DFT results

Compound; Symmetry; Theory; Theoretical band gap E_g [eV]
MgZnSnO4; Imma; HSE06; 3.98